Calculated properties

Calculations on Ga4Te5Se (space group P1) with GGA-PBEsol yield a maximum zone-centre phonon frequency ω_max of the modelled cell of 255.6 cm^-1, an energy of mixing ΔE_mix (reference states: Ga2Se3 and Ga2Te3, both in space group Cc) of 4.834 meV per atom and a hole effective mass (harmonic mean over directions) of 0.215 m0.